First-principles data

* trigonal Na₃Ba₃PBi₂ (space group P31m, #157), neutral Fᵢ, 27-atom supercell, referenced to the pure elements: SevenNet-0 (machine-learned potential) energy of formation -4.44 eV
* cubic LiPd₂ (space group Fd3̄m, #227), neutral Pd_Li, supercell of 24 atoms, under lithium-rich conditions: GGA-PBEsol (remark: doubtful) energy of formation 1.68 eV